formula & symmetry & functional & result \\
\hline
HfTiV4 & F-43m & r2SCAN & zz component of the Hf electric-field-gradient tensor in its principal axis system -5.49 ×10²¹ V/m²; electric field gradient asymmetry η at the hafnium nucleus 0.00; magnitude of the Hf quadrupole coupling constant 448 MHz; highest zero-field quadrupole resonance frequency of the Hf nuclei 95.9 MHz; zz component of the Ti electric-field-gradient tensor in its principal axis system 0.00 ×10²¹ V/m²; zz component of the V electric-field-gradient tensor in its principal axis system -1.25 ×10²¹ V/m² \\
ZrNiRu₂B & P4/mmm & r2SCAN & nearest-neighbour Ni–B distance 1.92 Å; nearest-neighbour Ru–B distance 2.07 Å; nearest-neighbour Zr–Ru distance 2.82 Å \\
Cd₂OS & Pnma & HSE06 & calculated smallest valence-to-conduction band separation at the same k-point 1.17 eV; calculated band-gap energy (incl. SOC) 1.14 eV \\
YNi4Zn & Cmmm & r2SCAN & Bader partial charge averaged over Y sites 1.72 e; Bader partial charge averaged over Ni sites -0.42 e; Bader partial charge averaged over Zn sites -0.03 e \\
Nb₂Fe₅AlB₂ & P4/mbm & r2SCAN & saturation magnetization 0.099 T; P(EF) 33 % \\
Zr₂AsTe₂ & R-3m & r2SCAN+rVV10 & reflectance at a wavelength of 450 nm 39 %; reflectance at a wavelength of 550 nm 37 %; reflectance at a wavelength of 633 nm 39 %; reflectance at a wavelength of 650 nm 39 % \\
TlCuMnTe₂Se & P2₁/m & r2SCAN+rVV10 & Bader partial charge averaged over Tl sites 0.51 e; Bader partial charge averaged over Cu sites 0.19 e; Bader partial charge averaged over Mn sites 1.04 e; Bader partial charge averaged over Te sites -0.48 e; Bader partial charge averaged over Se sites -0.79 e \\
NiRhPd₆ & P4/mmm & r2SCAN with spin–orbit coupling & Ni orbital moment for magnetization along the c axis 0.101 μ_B; Rh orbital moment for magnetization along the c axis 0.092 μ_B; orbital contribution to the Ni magnetic moment with spins oriented along the a axis 0.080 μ_B; orbital contribution to the Rh magnetic moment with spins oriented along the a axis 0.096 μ_B \\